Crystal; System; Method; Remark; per-antisite average segregation energy relative to a bulk RhAl substitutional site (negative values favour segregation) [eV]
52.2°-misoriented bicrystal of CsCl-type RhAl with Al replaced by Rh at the asymmetric Σ75 (3 4̄ 0)/(2 1̄1 10) interface; antisites at 6.01 at./nm² in the lowest-energy distribution found; DFT-PBEsol; "not checked against measurements; a lower structure may exist"; -0.81